Calculated properties

PdAuIn2 (space group Fm-3m) by RPBE (remark: on (111)) -> potential of zero charge in RPBE -0.38 V, double layer's capacitance in RPBE 16.1 μF/cm²
CuGeAsSe (space group R3m), face: (0 1 2) by RPBE (remark: on (01−12)) -> potential of zero charge in RPBE 0.30 V, double layer's capacitance in RPBE 14.2 μF/cm²
BiTl (space group P21/m), face: (0 1 0) by RPBE (remark: on (010)) -> potential of zero charge in RPBE -1.14 V, double layer's capacitance in RPBE 14.8 μF/cm²
Ag2PdSe (space group Cmcm), face: (1 1 0) by RPBE (remark: on (110)) -> potential of zero charge in RPBE -0.58 V, double layer's capacitance in RPBE 12.4 μF/cm²
Au, face: (1 1 1) by RPBE (remark: on (111)) -> potential of zero charge in RPBE 0.29 V, double layer's capacitance in RPBE 13.4 μF/cm²